Simulation summary

compound & space group & system & functional & remark & result \\
\hline
KNaMg$_{2}$Bi$_{2}$ & P4mm, tetragonal & neutral K vacancy, calculated in a cell of 24 atoms & AM05 & - & theoretical widest gap near the Fermi level 0.257 eV; theoretical gap between filled and empty levels 0.000 eV \\
Pt$_{5}$Ag & Cmmm, orthorhombic & (100) facet, film thickness 7.9 Å & vdW-DF-C09 & - & work function 5.5 eV \\
Ir$_{3}$RhIn$_{4}$ & I4/mmm, tetragonal & neutral Ir vacancy (8-fold site), 32-atom supercell, elemental reference states & r2SCAN+SOC & doubtful: it includes the strain energy of another functional's geometry & formation energy -0.1 eV \\
Pd$_{3}$Ag & P6$_{3}$/mmc, hexagonal & (0001) facet, film thickness 9.1 Å & r2SCAN+rVV10 & - & work function 5.1 eV \\